compound & space group & case & method & remark & result \\
\hline
TaW$_3$Mo$_2$ intermetallic & Cmm2 & - & DFT-r2SCAN & - & density of states within about 0.2 eV of the Fermi energy 0.421 states/eV per atom; intraband plasma frequency ω$_p$ (isotropic average) 6.628 eV; mean ρ$_0$ × λ over crystal directions 9.531 10⁻¹⁶ Ω m² \\
thallium cobalt chloride TlCoCl$_3$ & P6$_3$/mmc & -1.6% biaxial strain parallel to (10-10) & TM & - & density of states within about 0.2 eV of the Fermi energy 0.344 states/eV per atom; near-E$_F$ spin polarization -4.42 %; largest single-site spin moment (m$_{max}$) 2.451 μB \\
Zr$_2$AuAg intermetallic & Pmmm & - & DFT-PBEsol & - & density of states within about 0.2 eV of the Fermi energy 0.995 states/eV per atom; Fermi velocity averaged over the Fermi surface 4.526 10⁵ m/s; intraband plasma frequency ω$_p$ (isotropic average) 6.417 eV; mean ρ$_0$ × λ over crystal directions 6.911 10⁻¹⁶ Ω m² \\
Ti2Cr & Cmcm & -1.5% biaxial strain in the (001) plane & LAK & - & density of states within about 0.2 eV of the Fermi energy 1.195 states/eV per atom \\
zirconium nickel germanide ZrNi$_2$Ge & P6$_3$/mmc & - & GAM & - & density of states within about 0.2 eV of the Fermi energy 0.672 states/eV per atom \\
MoRh intermetallic & P2$_1$/m & keeping the TaRh lattice & DFT-HSE06 & - & density of states within about 0.2 eV of the Fermi energy 0.719 states/eV per atom; Fermi velocity averaged over the Fermi surface 5.341 10⁵ m/s \\
silver thallium selenide AgTlSe$_2$ & R-3m & ε$_{biax}$ = +2.4% in the (11-20) plane, all other strains zero & DFT-HSE06 & doubtful: the cells may differ in a second way, such as a distortion that only some of them made, so their differences needn't come from the stated change & density of states within about 0.2 eV of the Fermi energy 0.098 states/eV per atom; energy difference ΔE with respect to the unstrained lattice -6.957 meV/atom; ⟨σ$_∥$⟩ (tension positive) 1.073 GPa \\
Al6 Ru1 Si2 & P-62m & - & DFT-HSE06 & - & density of states within about 0.2 eV of the Fermi energy 0.235 states/eV per atom \\
zirconium aluminum carbide Zr$_2$AlC & P6$_3$/mmc & keeping the Nb$_2$AlC lattice & TM & - & density of states within about 0.2 eV of the Fermi energy 0.581 states/eV per atom \\
yttrium aluminum gallium nitride Y$_6$AlGaN$_2$ & Fm-3m & +6.75% [110]/[001] shear strain & HISS & - & density of states within about 0.2 eV of the Fermi energy 0.347 states/eV per atom; energy difference ΔE with respect to the unstrained lattice 22.87 meV/atom; shear stress 5.067 GPa \\
WC-type RuB & - & - & MN15-L & - & density of states within about 0.2 eV of the Fermi energy 0.259 states/eV per atom; Fermi velocity averaged over the Fermi surface 7.191 10⁵ m/s \\
TiVAl2 & I4/mmm & - & WC & - & density of states within about 0.2 eV of the Fermi energy 0.695 states/eV per atom; Fermi velocity averaged over the Fermi surface 3.379 10⁵ m/s \\
MgIr$_3$ intermetallic & Imm2 & -2.25% biaxial strain parallel to (001) & DFT-r2SCAN & - & density of states within about 0.2 eV of the Fermi energy 0.429 states/eV per atom; Fermi velocity averaged over the Fermi surface 6.054 10⁵ m/s; energy difference ΔE with respect to the unstrained lattice 24.44 meV/atom; ⟨σ$_∥$⟩ (tension positive) -12.66 GPa \\
C1 Mo1 N1 Ti1 & R3m & at 7.5 gigapascals & r2SCAN+SOC & - & density of states within about 0.2 eV of the Fermi energy 0.359 states/eV per atom \\
In3GaTe6 & R3 & - & optB88-vdW & - & density of states within about 0.2 eV of the Fermi energy 0.193 states/eV per atom \\
lanthanum titanium germanide LaTi$_2$Ge$_4$ & I4/mmm & - & HISS & - & density of states within about 0.2 eV of the Fermi energy 0.288 states/eV per atom \\